First-principles data

TASK run on C on Si's site with added H near the interface of nitrided SiO2 on the polar faces of 4H-SiC, interface 1 of nitrided SiO2 on Si-face 4H-SiC (0001), 5.8 Å into the 4H-SiC (remark: one site in one model; the same calculation in HSE06 missed its lab check) finished: +1/0 CTL referenced to the 4H-SiC VBM = 1.21 eV, 0/-1 CTL referenced to the 4H-SiC VBM = 2.39 eV